DFT results

compound, symmetry, system, functional, result, experiment
As₃Mg₂PSn₂, C2, "bismuth dopant on a tin site (BiSn), 1 in 8", DFT-HSE06, calculated widest gap near the Fermi level 0.538 eV; calculated gap between filled and empty levels 0.000 eV, -
Ba₂O₆PdZr, Fm-3m, "tantalum dopant on a zirconium site (TaZr), 1 in 4", DFT-HSE06, calculated widest gap near the Fermi level 1.689 eV; calculated gap between filled and empty levels 0.000 eV, -
Cd6STe5, P3m1, "neutral Cd vacancy (site 4 of 6), 36-atom cell", HISS, calculated widest gap near the Fermi level 1.012 eV; calculated gap between filled and empty levels 0.000 eV, -
Al₃GaMg₂O₈, Cm, "neutral missing oxygen atom (VO) (site 6 of 6), 56-atom cell", DFT-PBEsol, calculated widest gap near the Fermi level 2.311 eV; calculated gap between filled and empty levels 2.311 eV, -
rocksalt strontium oxide, Fm-3m, "arsenic dopant on an oxygen site (AsO), 1 in 16", optPBE-vdW, calculated widest gap near the Fermi level 2.199 eV; calculated gap between filled and empty levels 0.000 eV, undoped SrO (Fm-3m): band gap 5.8 eV
Ag2SiTe3, Cc, "Se substituting for Te (site 1 of 3), 1 in 18", PBE0, calculated widest gap near the Fermi level 1.781 eV; calculated gap between filled and empty levels 1.781 eV, -
Ge₅Si₇, P2, -, DFT-HSE06, calculated widest gap near the Fermi level 1.083 eV; calculated gap between filled and empty levels 1.083 eV, -
wurtzite ZnO, P63mc, "Zr substituting for Zn, 1 in 18", DFT-r2SCAN, calculated widest gap near the Fermi level 1.256 eV; calculated gap between filled and empty levels 0.000 eV, "undoped ZnO (wurtzite, P63mc): band gap 3.2 eV"
Al₂GaP₃, Pm, -, r²SCAN+D3(BJ), calculated widest gap near the Fermi level 1.873 eV; calculated gap between filled and empty levels 1.873 eV, -
Na5InS4, P21/m, -, DFT-HSE06, calculated widest gap near the Fermi level 3.085 eV; calculated gap between filled and empty levels 3.085 eV, -
Al₃GaP₂Sb₂, Amm2, "indium dopant on a gallium site (InGa), 1 in 4", HLE17, calculated widest gap near the Fermi level 0.975 eV; calculated gap between filled and empty levels 0.975 eV, -
MnO₆SnY₂, R3, "lead dopant on an yttrium site (PbY) (site 2 of 2), 1 in 8", DFT-HSE06, calculated widest gap near the Fermi level 2.705 eV; calculated gap between filled and empty levels 0.000 eV; net spin moment of the cell 19 μB; largest spin moment on one atom 4.557 μB, -
zinc metasilicate ilmenite, -, "tantalum dopant on a zinc site (TaZn), 1 in 8", HISS, calculated widest gap near the Fermi level 4.640 eV; calculated gap between filled and empty levels 1.757 eV; net spin moment of the cell 3 μB; largest spin moment on one atom 1.344 μB, -
InGa2As3, P31m, "Se substituting for As (next to 4 Ga), 1 in 18", DFT-HSE06, calculated widest gap near the Fermi level 0.466 eV; calculated gap between filled and empty levels 0.000 eV, -
Ta₂O₅ (tantalum pentoxide), Cmmm, "palladium dopant on a tantalum site (PdTa), 1 in 8", DFT-HSE06, calculated widest gap near the Fermi level 1.354 eV; calculated gap between filled and empty levels 0.741 eV; net spin moment of the cell 1 μB; largest spin moment on one atom 0.356 μB, undoped Ta2O5 (phase not stated): band gap 3.9 eV
MgCd7SSe7, P3m1, "neutral Se vacancy (site 4 of 7), 48-atom cell", DFT-HSE06, calculated widest gap near the Fermi level 1.786 eV; calculated gap between filled and empty levels 1.786 eV, -